Calculated properties

* a-InGaZnO4 (cooling rate 270 K/ps), H atom (neighbours Ga at 1.58 Å (which has 4 O), Ga at 2.15 Å (4 O), In at 2.24 Å (5 O); nearest O at 2.38 and 2.39 Å) at interstitial H (charge -1; as H on metal; nearest metals Ga at 1.6 Å, Ga at 2.2 Å, In at 2.2 Å, Ga at 2.8 Å and Zn at 3.0 Å): LAK on r2SCAN geometries (remark: such values missed their lab check, which had only other elements; a learned potential made the glass; usually not the lowest form at this charge) ²H QCC (C_Q) 0.072 MHz, asymmetry parameter η of the electric field gradient tensor 0.35
* amorphous 4:1:1 indium-gallium-zinc oxide, H atom (neighbours Zn at 1.66 Å (which has 3 O), In at 2.07 Å (5 O); nearest O at 2.55 and 2.58 Å) at interstitial H (charge -1; as H on metal; nearest metals Zn at 1.7 Å, In at 2.1 Å, Ga at 2.2 Å, In at 3.2 Å and In at 3.7 Å): LAK on r2SCAN geometries (remark: such values missed their lab check, which had only other elements; a learned potential made the glass; usually not the lowest form at this charge; includes a lasting rearrangement of the glass) ²H QCC (C_Q) 0.054 MHz, asymmetry parameter η of the electric field gradient tensor 0.52
* amorphous In-Ga oxide (In:Ga = 1:1), H atom (neighbours Ga at 1.67 Å (which has 4 O), In at 2.13 Å (5 O); nearest O at 2.69 and 2.71 Å) at an O vacancy holding one H (charge +1; as H on metal; the missing O was bonded to 1 In and 2 Ga; nearest metals Ga at 1.8 Å, Ga at 2.2 Å, In at 2.5 Å, Ga at 2.8 Å and In at 3.6 Å): r²SCAN (remark: such values missed their lab check, which had only other elements; a learned potential made the glass) ²H QCC (C_Q) 0.074 MHz, asymmetry parameter η of the electric field gradient tensor 0.06
* amorphous 1:2:1 indium-gallium-zinc oxide, H atom (neighbours Ga at 1.58 Å (which has 3 O), Ga at 1.98 Å (4 O); nearest O at 2.35 and 2.54 Å) at an O vacancy holding one H (charge -1; as H on metal; the missing O was bonded to 3 Ga; nearest metals Ga at 1.4 Å, Zn at 2.0 Å, Ga at 2.3 Å, Zn at 3.0 Å and Ga at 3.2 Å): LAK on r2SCAN geometries (remark: such values missed their lab check, which had only other elements; a learned potential made the glass; metals trap two of the electrons, and in HSE06 such forms are almost never as stable as charge +1) ²H QCC (C_Q) 0.074 MHz, asymmetry parameter η of the electric field gradient tensor 0.31
* amorphous In2O3, H atom (neighbours In at 1.90 Å (which has 5 O), In at 2.02 Å (5 O); nearest O at 2.52 and 2.56 Å) at interstitial H (charge -1; as H on metal; nearest metals In at 1.9 Å, In at 2.0 Å, In at 2.8 Å, In at 2.8 Å and In at 3.1 Å): HSE06 on r2SCAN geometries (remark: such values missed their lab check, which had only other elements; a learned potential made the glass; usually not the lowest form at this charge; includes a lasting rearrangement of the glass; the sign means little, as η is near 1) ²H QCC (C_Q) 0.034 MHz, asymmetry parameter η of the electric field gradient tensor 0.90
* amorphous 1:1:4 indium-gallium-zinc oxide, H atom (of a hydroxyl; nearest O at 0.981 and 1.89 Å; its O has Ga at 1.90 Å (which has 4 O), Zn at 2.04 Å (4 O)) at interstitial H (charge +1; as a hydroxyl; nearest metals Ga at 2.4 Å, Zn at 2.6 Å, In at 2.6 Å, Ga at 3.1 Å and Ga at 3.5 Å): HSE06 on r2SCAN geometries (remark: such values missed their lab check, which had only other elements; a learned potential made the glass) ²H QCC (C_Q) 0.248 MHz, asymmetry parameter η of the electric field gradient tensor 0.04
* amorphous 3:1:1 indium-gallium-zinc oxide, H atom (neighbours Ga at 1.86 Å (which has 4 O), In at 2.29 Å (5 O); nearest O at 2.54 and 2.61 Å) at an O vacancy holding one H (charge +1; as H on metal; the missing O was bonded to 3 In and 1 Ga; nearest metals Ga at 2.0 Å, In at 2.3 Å, In at 2.4 Å, In at 2.5 Å and In at 2.9 Å): HSE06 on r2SCAN geometries (remark: such values missed their lab check, which had only other elements; a learned potential made the glass) ²H QCC (C_Q) 0.017 MHz, asymmetry parameter η of the electric field gradient tensor 0.32